Calculated properties

With revTPSS, we obtain for the Va_Mn[0] defect in pyrophanite (MnTiO3) (supercell of 40 atoms) a net spin moment of the cell of 3.007 μB and a largest spin moment on one atom of 4.317 μB.

With vdW-DF2, we obtain for the Sb_Ti defect in trigonal TiSn2S6 [P-3m1] (on 1 of 4 sublattice sites) (remark: doubtful: the moment doesn't fit the electron count, so bands are partly filled on this k-mesh) a net spin moment of the cell of 0.549 μB and a largest spin moment on one atom of 0.056 μB.

With PBEsol, we obtain for the Va_Ge[0] defect in hexagonal ordered Ge1.5Si1.5N4 [P-6] (supercell of 28 atoms) a net spin moment of the cell of 3.938 μB and a largest spin moment on one atom of 0.603 μB.

With PBEsol+U, we obtain for the Sb_Zn defect (site 1 of 3) in tetragonal ordered ZnSe0.8Te0.2 [I-4m2] (dopant: Sb, 20%) (remark: doubtful) a net spin moment of the cell of 0.382 μB and a largest spin moment on one atom of 0.083 μB.

Calculations on a neutral Sb-on-Al antisite (site 2 of 3) in Ga3Al3As5Sb [P1] (24-atom cell) with r²SCAN yield a net spin moment of the cell of 0.001 μB and a largest spin moment on one atom of 0.000 μB.

With PBE+D3(BJ), we obtain for the I_Se defect (site 2 of 7) in trigonal ordered WSe1.75Te0.25 [P3m1] (on 1 of 21 sublattice sites) (remark: doubtful) a net spin moment of the cell of 0.188 μB and a largest spin moment on one atom of 0.029 μB.

With PBEsol, we obtain for the Cu_Mg defect in tetragonal ordered Mg0.5Zn0.5O [P4/mmm] (on 1 of 8 sublattice sites) a net spin moment of the cell of 1 μB and a largest spin moment on one atom of 0.602 μB.

Calculations on the Va_P[0] defect in tetragonal Al3PAs2 [I-4m2] (supercell of 30 atoms) with PBEsol yield a net spin moment of the cell of 1 μB and a largest spin moment on one atom of 0.044 μB.

With PBE, we obtain for In substituting for Ti in rutile TiO2 [P42/mnm] (25% In) (remark: doubtful: the moment doesn't fit the electron count, so bands are partly filled on this k-mesh) a net spin moment of the cell of 0.846 μB and a largest spin moment on one atom of 0.132 μB.

Calculations on the N_O defect in stishovite (SiO2) [P42/mnm] (1-in-16 doping, with -3.6% equibiaxial strain parallel to (001)) with PBE+rVV10L yield a net spin moment of the cell of 1 μB and a largest spin moment on one atom of 0.535 μB.

With PBE+D2, we obtain for the Si_As defect (next to 4 Al) in trigonal GaAl2PAs2 [P3m1] (on 1 of 8 sublattice sites) (remark: doubtful) a net spin moment of the cell of 0.014 μB and a largest spin moment on one atom of 0.002 μB.

With revPBE, we obtain for the F_O defect (site 3 of 4) in monoclinic LuScSi2O7 [C2] (on 1 of 21 sublattice sites) a net spin moment of the cell of 1 μB and a largest spin moment on one atom of 0.312 μB.

Calculations on the Fe_Ti defect in cubic SrTiO3 (on 1 of 8 sublattice sites) with PBE yield a net spin moment of the cell of 3.926 μB and a largest spin moment on one atom of 3.009 μB.

Calculations on the In_Cd defect in hexagonal NaCdP [P63mc] (on 1 of 8 sublattice sites) with PBEsol (remark: doubtful: the moment doesn't fit the electron count, so bands are partly filled on this k-mesh) yield a net spin moment of the cell of 0.555 μB and a largest spin moment on one atom of 0.093 μB.

With PBEsol+U, we obtain for the Sb_Te defect (site 3 of 4) in trigonal Zn5HgSe2Te4 [P3m1] (dopant: Sb, 25%) (remark: doubtful) a net spin moment of the cell of 0.143 μB and a largest spin moment on one atom of 0.067 μB.

With PBEsol, we obtain for the Va_Ga[0] defect (site 5 of 5) in trigonal Ga5AlN3P3 [P3m1] (supercell of 48 atoms) (remark: doubtful) a net spin moment of the cell of 0.949 μB.

With PBE+D3(BJ), we obtain for the Si_Ga defect (site 2 of 3) in trigonal ordered In0.25Ga0.75S [P3m1] (on 1 of 12 sublattice sites) (remark: doubtful) a net spin moment of the cell of 0.203 μB and a largest spin moment on one atom of 0.012 μB.

Calculations on neutral vanadium on the Co site in tetragonal VCoSi [I-4m2] (24-atom supercell, -1% in-plane biaxial strain, (001)-oriented in the ordered crystal's frame) with PBEsol (remark: doubtful: the moment doesn't fit the electron count, so bands are partly filled on this k-mesh) yield a net spin moment of the cell of 3.348 μB and a largest spin moment on one atom of 0.881 μB.

With revPBE, we obtain for the Va_P[0] defect in tetragonal ordered AlAs0.5P0.5 [P-4m2] (supercell of 32 atoms) a net spin moment of the cell of 1 μB and a largest spin moment on one atom of 0.045 μB.

With r²SCAN, we obtain for the P_S defect (next to 1 Sn and 2 Zr) in a sheet of ZrSn2S6 (dopant: P, 8.33%) a net spin moment of the cell of 1 μB and a largest spin moment on one atom of 0.309 μB.

Calculations on the Si_Os[0] defect (13-fold site) in rhombohedral OsSi [R3] (+1% biaxial strain in the (111) plane, 32-atom supercell) with PBEsol (remark: doubtful: the moment doesn't fit the electron count, so bands are partly filled on this k-mesh) yield a net spin moment of the cell of 0.837 μB and a largest spin moment on one atom of 0.067 μB.

Calculations on the Va_K[0] defect (10-fold site) in rhombohedral K4CdP2 [R-3m] (supercell of 28 atoms) with LDA (remark: doubtful: the moment doesn't fit the electron count, so bands are partly filled on this k-mesh) yield a net spin moment of the cell of 0.871 μB and a largest spin moment on one atom of 0.051 μB.

Calculations on the Pb_Sc defect in cubic BaSrScTaO6 [F-43m] (on 1 of 4 sublattice sites) with PBEsol (remark: doubtful) yield a net spin moment of the cell of 0.407 μB and a largest spin moment on one atom of 0.120 μB.

Calculations on the C_N defect in rhombohedral ordered Ga0.5Al0.5N [R-3m] (dopant: C, 7.14%) with PBEsol yield a net spin moment of the cell of 0.925 μB and a largest spin moment on one atom of 0.231 μB.